rhombohedral Pd₃Cu₃C₂ in R32, at the lattice parameters of Cu₃Ni₃C₂
functional: r²SCAN
density of states within about 0.2 eV of the Fermi level: 0.393 states/eV per atom

orthorhombic Ga₂Pd₅Sr in Immm, under biaxial strain of +1.2% in the (100) plane
functional: HSE
calculated band gap: 0.00 eV

tetragonal AlCo₅Ti₄ in P4/mmm
functional: GGA-PBEsol
calculated band gap: 0.00 eV

tetragonal Mn₃BeTe₄ in P-4m2, at the lattice parameters of BeZn₃Te₄
functional: r²SCAN
magnetic moment: 1.87 μB per atom

Fe7Sn in I4/mmm
functional: GGA-PBEsol
magnetic moment: 1.97 μB per atom

orthorhombic NiGd₂CaO₅ in Immm
functional: GGA-PBEsol
density of states within about 0.2 eV of the Fermi level: 0.294 states/eV per atom
spin polarisation near the Fermi level: -68.52 %
largest spin moment on one atom: 6.766 μB

monoclinic MoZrTi₂S₈ in P2/m, at the lattice parameters of Ti₂ZrMoSe₈
functional: LDA
density of states within about 0.4 eV of the Fermi level: 0.502 states/eV per atom
spin polarisation near the Fermi level: 8.95 %
largest spin moment on one atom: 0.777 μB

CdIn2O4 in P-42m
functional: HSE
elastic constant C33: 91.50 GPa
elastic constant C44: 33.97 GPa
Poisson's ratio (Hill average): 0.361